Crystal & Space group & Case & Functional & Result \\
\hline
Au1 Sb3 Sn4 & Pmn21 & Li-for-Sn substitution (site 1 of 3), site fraction 1/16 & HSE06 & density of electronic states g(E) within roughly 0.4 eV on either side of the Fermi level 0.154 states/eV per atom \\
(100) As1 Ge1 Sb1 Sr2 surface & P-1 & d_slab = 13.5 Å & PBEsol & ionisation energy 3.58 eV \\